Computed values

Formula & Symmetry & Case & Method & Result \\
\hline
zinc selenide & - & point defect N_Se, charge -1, atom: Zn with 1 N at 1.96 Å and 3 Se at 2.55 Å, 2.0 Å from the defect & DFT (r2SCAN) & ground-state partial charge on zinc from Bader analysis 0.92 e; Bader charge difference Δq of Zn (defective minus pristine crystal) 0.11 e \\
niobium disilicide & P6_222 & interstitial zinc (Zn_i) diffusion & DFT (r2SCAN) & Q_Bader(Zn), lowest-energy state -0.97 e; Zn magnetic moment in the lowest-energy configuration 0 Bohr magnetons; ground-state relaxation volume 18.4 Å3; d_min(Zn-Si) in the lowest-energy configuration 2.19 Å; d_min(Zn-Nb) in the lowest-energy configuration 2.68 Å \\